First-principles data

When gaseous PtBr2(CO)⁻ (doublet, anion of: dibromo(carbonyl)platinum) is calculated with ωB97X-D3(BJ), the highest bromine atomic spin population (Hirshfeld) is 0.24 and the Hirshfeld spin population on the carbonyl ligand is 0.06. We ran harmonic transition-state theory on r2SCAN+rVV10//rev-vdW-DF2 on the reaction SiF2CH3* → CH3* + SiF2* on Si-terminated NbSi2(10-12) (remark: the same calculation in rev-vdW-DF2 missed its lab check on barriers) and found that its lg(k_fwd/s⁻¹) at 200 °C is 2.2, its lg(k_fwd/s⁻¹) at 300 °C is 3.9, its lg(k_fwd/s⁻¹) at 400 °C is 5.1 and its log10 of the backward rate constant in site⁻¹ s⁻¹ at 300 °C and unit coverages is 4.2. When the reaction Me-amd* + H2O2* → HMe-amd* + OOH* on Ir(111) (HMe-amd: N,N'-dimethylacetamidine, Me-amd: N,N'-dimethylacetamidinate) is calculated with harmonic transition-state theory on r2SCAN+rVV10//rev-vdW-DF2 (remark: the same calculation in rev-vdW-DF2 missed its lab check on barriers), the lg(k_f/s⁻¹) at 200 °C, site-normalised, unit coverages is 10.3, the lg(k_f/s⁻¹) at 300 °C, site-normalised, unit coverages is 10.5 and the lg(k_f/s⁻¹) at 400 °C, site-normalised, unit coverages is 10.7. We ran r2SCAN with a full core hole on an O atom (of a hydroxyl; neighbours Zn at 2.00 Å (which has 4 O), Zn at 2.15 Å (4 O), In at 2.18 Å (6 O); H at 0.979 Å; 0.98 Å from the defect) at interstitial H (charge +1; as a hydroxyl; nearest metals Zn at 2.5 Å, Zn at 2.5 Å, In at 2.6 Å, Zn at 2.7 Å and Ga at 3.1 Å) in amorphous InGaZnO4 (a-InGaZnO4) (remark: such values missed their lab check; a learned potential made the glass; includes a lasting rearrangement of the glass) and found that its shift in the O K-edge absorption threshold with respect to the same atom without the defect is 1.52 eV and its shift in the center of gravity of the O K-edge absorption relative to the same atom without the defect is 0.93 eV. When an O atom (neighbours Ga at 1.90 Å (which has 4 O), Zn at 1.92 Å (4 O), Zn at 2.03 Å (4 O), Zn at 2.09 Å (5 O)) in a-InGaZnO (In:Ga:Zn = 1:3:6) (quenched structure 3, no defects, broadening of 1 eV, energy axis shifted so the ZnO peak matches experiment) is calculated with LAK with a full core hole on r2SCAN geometries (remark: such values missed their lab check; a learned potential made the glass), the O K-edge onset energy (σ = 0.25 Mb) is 532.18 eV, the center of gravity of the O K-edge absorption from 528 to 548 eV is 538.67 eV, the energy of the 1st of 3 peaks in the oxygen K-edge X-ray absorption spectrum is 534.2 eV, the energy position of oxygen K-edge XANES peak 2 of 3 is 537.4 eV and the energy of the 3rd of 3 absorption maxima at the oxygen K edge is 539.7 eV. We ran r2SCAN+rVV10 on a loss peak (mostly the O-H stretch of OH bonded to Hf) in the infrared difference spectrum (after less before, reacting groups only, field normal to the surface, 20 cm-1 line width) of the step O-H* + SiMe3(NMe2) → O-SiMe3* + HNMe2 on OH-covered monoclinic HfO2(-111) (2.3 terminal OH nm⁻², 2.3 bridging OH nm⁻²) (cell area 1.3 nm²) (remark: such values missed their lab check in r2SCAN+rVV10; the product may have lower forms) and found that its ω_harm is 3809 cm-1. We ran RPBE//rev-vdW-DF2 on 1,3-cyclohexadiene adsorbed on Rh(111) (1.01 nm² cell, chd: 1,3-cyclohexadiene) (remark: not checked against measurements) and found that its average adsorption energy per adsorbate at a coverage of 1.0 nm⁻² (negative if bound) is -0.70 eV, its average adsorption energy per adsorbate at a coverage of 2.0 nm⁻² (negative if bound) is -0.42 eV and its average adsorption energy per adsorbate at a coverage of 3.0 nm⁻² (negative if bound) is -0.14 eV. We ran RPBE//rev-vdW-DF2 on adsorbed AlI3 on Al/Ir-terminated IrAl(110) (remark: the same calculation in rev-vdW-DF2 missed its lab check) and found that its adsorption energy (negative values indicate binding) is -1.97 eV and its formation energy E_f with respect to solid aluminum and gaseous HI and H2 is -4.64 eV. We ran DFT-r2SCAN on an N dangling bond (backed by three Ga) near the interface of SiO2 on GaN(1-100) (0.9 Å into the GaN from interface 2) (remark: one site in one model; the same calculation in HSE06 failed its lab check on Si and SiC) and found that its thermodynamic charge transition level ε(0/-1) referenced to the GaN valence band maximum is 0.93 eV. We ran r2SCAN+rVV10 on one Ag atom on free-standing pristine monolayer h-BN, at 6% biaxial tension (at its final position after adsorption) (remark: this method missed its lab check) and found that its out-of-plane distance from the center plane of the sheet is 2.58 angstrom. When the gas-phase ligand exchange WOCl4 + SiH2Cl2 → WH(O)Cl3 + SiHCl3 is calculated with transition-state theory with Eckart tunneling on r2SCAN-D4//ωB97X-D3(BJ) (remark: not checked against measurements), the log₁₀ of the rate coefficient in cm³ molecule⁻¹ s⁻¹ at 100 °C in the high-pressure limit is -26.1, the log₁₀ of the rate coefficient in cm³ molecule⁻¹ s⁻¹ at 200 °C in the high-pressure limit is -23.8, the log₁₀ of the rate coefficient in cm³ molecule⁻¹ s⁻¹ at 300 °C in the high-pressure limit is -22.3 and the log₁₀ of the rate coefficient in cm³ molecule⁻¹ s⁻¹ at 400 °C in the high-pressure limit is -21.2. We ran r2SCAN-D4//PBE0-D3(BJ) on the gas-phase reaction GeH3(NHMe) → GeH2 + MeNH2 (remark: not checked against measurements) and found that its reaction enthalpy change, ΔH_rxn (298 K) is 162.1 kJ/mol. When the etch step *Ti + *OH + HF(g) + H2O(g) → *Ti-F + H2O(g) + H2O(g) (HF turning OH into H2O, with H2O as the proton's relay) on hydroxylated anatase TiO2(001), with 4.7 terminal OH per nm² (1.28 nm² cell) is calculated with RPBE//r2SCAN+rVV10 (remark: not checked against measurements), the total binding energy of the two co-adsorbed molecules before reaction (negative if bound) is -0.84 eV. We ran LAK with a full core hole on r2SCAN geometries on an O atom (neighbours In at 2.08 Å (which has 5 O), In at 2.08 Å (5 O), In at 2.30 Å (6 O)) in amorphous In2O3 (a-In2O3) (quenched structure 3, no defects, broadening of 1 eV, energy axis shifted so the ZnO peak matches experiment) (remark: not checked against measurements; a learned potential made the glass) and found that its maximum cross-section σ_max of the 1st of 3 O K-edge absorption peaks is 0.75 Mb, its absolute height of the 2nd of 3 peaks in the oxygen K-edge absorption spectrum is 0.74 Mb and its O K-edge XANES peak cross-section (peak 3 of 3) is 0.32 Mb. When the gas-phase dissociative ionization e⁻ + Zn(nPr) → Zn⁺ + nPr + 2 e⁻ is calculated with CCSD(T)//ωB97X-D3(BJ) (remark: not checked against measurements), the thermochemical threshold at 0 K is 9.96 eV. We ran ωB97M-V//ωB97X-D3(BJ) on the MoCl2 + S⁻ channel of DEA to gaseous MoSCl2 (remark: not checked against measurements; unsure, as CCSD(T) disagrees) and found that its thermochemical threshold at 0 K is 2.28 eV. We ran r2SCAN+rVV10 on AlMe3 adsorbed on Si(111), with one H on each top Si atom (coverage 0.87 per nm², intact) and found that its net QTAIM charge of the adsorbate is 0.00 e and its vacuum-level change caused by the adsorbate is 0.28 eV. We ran B3LYP-D4/C-PCM on the first TS on the Si–N cleavage pathway for attack of HF together with H3O⁺ on the SiCN model cluster Si(NH2)3-NHCH3 in water (3 further explicit waters, etchant at 1 mol/L, its parts already together, associative path; at this point: Si-O forms) and found that its Si–N(leaving group) distance is 1.842 angstrom, its imaginary frequency magnitude is 115 cm-1, its length of the forming Si–O bond is 2.678 angstrom and its attack angle relative to the bond to the leaving group is 166 °. When gaseous GaMe2(NC4H8) (name: dimethyl(pyrrolidino)gallium) is calculated with binary-encounter-Bethe (BEB) theory on Hartree-Fock orbitals with an ωB97M-V threshold (remark: not checked against measurements), the electron-impact ionization rate constant (Maxwellian EEDF, T_e = 2 eV) is 6.7e-16 m³/s, the electron-impact ionization rate constant (Maxwellian EEDF, T_e = 3 eV) is 4.6e-15 m³/s, the electron-impact ionization rate constant (Maxwellian EEDF, T_e = 5 eV) is 2.8e-14 m³/s and the electron-impact ionization rate constant (Maxwellian EEDF, T_e = 10 eV) is 1.4e-13 m³/s. When the aqueous conversion of [In(C2H7NO)(OH)(H2O)3]²⁺ (distorted octahedral, singlet, ligand bound by 1 alcohol OH and 1 amine N, protonated at coordinated alcohol O) to [In(C2H8NO)(OH)2(H2O)3]²⁺ (octahedral, singlet, ligand bound by 1 alcohol OH, protonated at amine N and coordinated alcohol O) (balanced by liquid water; ligand, in any protonation state: ethanolamine) is calculated with r2SCAN-D4/SMD//B3LYP-D4 with no outer waters (remark: not checked against measurements), the ΔG°(25 °C) is 3.1 kJ/mol. We ran HSE06 ΔSCF on r2SCAN+rVV10 geometries on a C atom (bonded to 3 H and Ga; one of 3 alike) of intact adsorbed GaMe3 on β-Si3N4 (0001) facet functionalized with NH2 at 6.0/nm² and NH at 6.0/nm² (adsorbed at a surface density of 0.67 × 10¹⁴ per cm²) (remark: not checked against measurements) and found that its shift in carbon 1s binding energy from that of carbon bonded to 3 H and Ga in trimethylgallium vapour is -2.40 eV. We ran r2SCAN with HSE06 band edges on Ge incorporated on the Be sublattice in alpha-BeO (remark: an unsure finite-size correction; a charge may not be stable) and found that its ZPL energy for hole capture by the +1 charge state is 5.01 eV, its lattice reorganization energy λ (h⁺ capture, initial q = +1) is 1.83 eV, its mean phonon energy E_ph for capture of a hole by the +1 charge state is 91 meV, its lower-bound estimate of the Huang–Rhys parameter S for hole trapping in charge state +1 is 20.1, its classical barrier for nonradiative hole capture in charge state +1 is 1.38 eV and its spectral width of the emission at T = 300 K (h⁺ capture, initial q = +1) is 0.99 eV. When an O atom (bonded to 3 In and 1 Zn at 2.02 to 2.32 Å) in a-InGaZnO (In:Ga:Zn = 3:1:2) (defect-free, melt-quenched sample 5) is calculated with DFT-r2SCAN (remark: such values missed their lab check; a learned potential made the glass), the nuclear quadrupole coupling constant C_Q of ¹⁷O is 1.79 MHz and the η_Q is 0.57. When WAs2 (C2/m) (relaxed using the r2SCAN functional, b the shortest axis and a the longest) is calculated with LAK, the average Fermi velocity is 4.55 ×10⁵ m/s.